Computed values

Au2CuPbTe4 [I-42m] by r2SCAN+SOC → density of electronic states g(E) within roughly 0.2 eV on either side of the Fermi level 0.473 states/eV per atom
tetragonal ScMn2Ge4 [I4/mmm, #139] by HISS → density of electronic states g(E) within roughly 0.2 eV on either side of the Fermi level 0.370 states/eV per atom, spin polarisation near the Fermi level -28.83 %, max. atomic spin moment ms 4.301 Bohr magnetons